First-principles data

Calculations on Al<sub>2</sub>Sc<sub>3</sub>Zn (#123) with r2SCAN yield a quadrupole coupling size (Al) of 2.72 MHz and a highest NQR line (Al) of 0.817 MHz. With r²SCAN+rVV10, we obtain for Ba2MnHfSe5 (Cmc21) a quadrupole coupling size (Hf) of 1567 MHz and a highest NQR line (Hf) of 330 MHz. Calculations on B<sub>2</sub>Ca<sub>2</sub>CoO<sub>6</sub> (#12) with r²SCAN+U yield a quadrupole coupling size (Co) of 109 MHz, a highest NQR line (Co) of 22.3 MHz, a field gradient Vzz (B) of 2.68 ×10²¹ V/m², a field gradient's asymmetry (B) of 0.07, a quadrupole coupling size (B) of 2.63 MHz and a highest NQR line (B) of 1.32 MHz. Calculations on Ba2MgPt4Ge3 (P-4m2) with r2SCAN yield a quadrupole coupling size (Mg) of 5.04 MHz and a highest NQR line (Mg) of 1.51 MHz. With r²SCAN+U, we obtain for CrO<sub>4</sub>Sc (#20) a quadrupole coupling size (Cr) of 27.7 MHz and a highest NQR line (Cr) of 14.3 MHz. Calculations on CuLa<sub>2</sub>Pd<sub>3</sub>Sn<sub>4</sub> (#115) with r2SCAN yield a quadrupole coupling size (Cu) of 3.85 MHz and a highest NQR line (Cu) of 1.93 MHz. Calculations on Cr2VS4 (C2/m) with r2SCAN yield a quadrupole coupling size (V) of 1.62 MHz and a highest NQR line (V) of 0.312 MHz. Calculations on GaLa<sub>2</sub>Ni (#11) with r2SCAN yield a quadrupole coupling size (Ga) of 20.2 MHz and a highest NQR line (Ga) of 10.5 MHz.